According to LDA, SnPb4S3Te2 in I4mm (+2% uniaxial strain along [110]) has a mean transverse strain of -0.159 %.
According to PBE, FeSi-type cobalt monosilicide (+3% shear strain between [001] and [110]) has a lowest optical phonon at the zone centre (negative if imaginary) of 187.1 cm⁻¹.
According to PBE, HfTiCN in R3m (+1.2% uniaxial strain along [0001]) has a volume of 11 Å³/atom.
At the LDA level, AlSc2InN4 in P-4m2 (+1.5% biaxial strain in the (001) plane, other dimensions held) (remark: doubtful) shows a hole mass (harmonic mean over directions) of 7.180 m_e.
According to PBE+D3, LiTl3Ga3Bi in P4mm (+1.2% shear strain between [110] and [001]) (remark: doubtful) has a density of states within about 0.2 eV of the Fermi level of 0.262 states/eV per atom.
According to PBE, VNbTaN3 in P-6m2 (P-6m2 order with 0% unlike pairs) has a density of states within about 0.4 eV of the Fermi level of 0.164 states/eV per atom and an energy relative to the P3m1 order of 0.325 meV/atom.
According to PBEsol, Cd4AsPCl2 in P1 (remark: doubtful: the gap is so narrow that the bands may be inverted) has a hole mass (harmonic mean over directions) of 0.202 m_e.
At the GFN1-xTB (tight binding) level, CuPt-ordered Ga2PAs in R3m (remark: without LO-TO splitting) shows a top optical phonon of 303 cm-1.